Calculated properties

Experimentally, Zn2SiO4 (willemite) at ambient pressure has a refractive index of 1.691 (natural mineral). Calculations on Zn2SiO4 (I-42d) (at a pressure of 2.5 GPa) with HSE06+BSE yield a refractive index at 589 nm including excitonic effects of 1.790.
When HfO2 (phase not stated) is measured, the refractive index is 1.95 (infrared). Calculations on HfO2 (P42/nmc) with HSE06+BSE yield a refractive index at 589 nm including excitonic effects of 2.251.
In the lab, unstrained MgGeO3 (phase not stated) shows a refractive index of 1.741 (at 589 nm, least principal value). Calculations on MgGeO3 (Pnma) (lattice fixed to that of MgSiO3) with HSE06+BSE yield a refractive index at 589 nm including excitonic effects of 1.873.
With HSE06+BSE, we obtain for HgB2GeO6 (R-3) a refractive index at 589 nm including excitonic effects of 1.998.
With HSE06+BSE, we obtain for GdLuO3 (P63/mmc) (on the lattice of GdScO3) a refractive index at 589 nm including excitonic effects of 2.005.
With HSE06+BSE, we obtain for MgGaSiN3 (Cc) ((001) plane strained biaxially by +1%) a refractive index at 589 nm including excitonic effects of 2.242.
Calculations on MgLa2SnO6 (R-3) with G0W0+BSE yield a refractive index at 589 nm including excitonic effects of 2.072.
Experiment gives ZnAl2O4 (Fd-3m) a refractive index of 1.8 (gahnite, at 589 nm). With HSE06+BSE, we obtain for gahnite (ZnAl2O4) a refractive index at 589 nm including excitonic effects of 1.853.
In experiments on unstrained SiO2 (coesite, monoclinic, C2/c), the refractive index is 1.599 (at 589 nm). With G0W0+BSE, we obtain for coesite (SiO2) (C2/c) ((010) plane strained biaxially by +0.8%) a refractive index at 589 nm including excitonic effects of 1.598.
Calculations on La2YScO6 (P2_1/c) ((001) plane strained biaxially by +1.6%) with HSE06+BSE yield a refractive index at 589 nm including excitonic effects of 2.119.
In the lab, KNbO3 (Amm2) at ambient pressure shows a refractive index of 2.3. Calculations on KNbO3 (Pm-3m) (at a pressure of 12 GPa) with HSE06+BSE yield a refractive index at 589 nm including excitonic effects of 2.546.
Calculations on Yb2O2S (P-3m1) (at a pressure of 3 GPa) with HSE06+BSE yield a refractive index at 589 nm including excitonic effects of 2.328.